Calculated properties

Q: What does DFT-LDA give for Ag2AuMg3 (101) (space group P4/mmm, #123) (thickness t = 9.3 Å) (remark: doubtful: it includes the strain energy of another functional's geometry)?
A: The surface energy is 1.48 J/m².

Q: What does DFT (PBEsol) give for the (11-20) surface of Ga2AlB2As5 (space group R3m) (7.5 Å film)?
A: The surface energy is 0.56 J/m².

Task: estimate the PET-MAD-S 1.6 (machine-learned potential) result for PdPtSi2 (010) (space group Pmc21, #26) (thickness t = 18.0 Å).
Answer: surface energy 2.02 J/m²

Q: What does HSE12 give for the (110) surface of B2NP (space group Pmc21) (12.5 Å film) (remark: doubtful: it includes the strain energy of another functional's geometry)?
A: The surface energy is 0.49 J/m².